First-principles data

1. zinc-blende GaAs (No. 216), gallium antisite on the arsenic site, charge +1, spin 3/2, about Td symmetry, nucleus: As with 4 Ga at 2.44 to 2.47 Å, 4.03 Å from the atom with the most spin, mean of 12 alike: PBEsol on HSE06 geometries (remark: the ground state is unsure; the isotropic part lacks core polarization; in a test radical the isotropic part was over 25% off the all-electron value) ⁷⁵As isotropic hyperfine coupling constant a$_{iso}$ 9.69 MHz, axial component T of the As-75 hyperfine tensor (A∥ = a$_{iso}$ + 2T) 6.26 MHz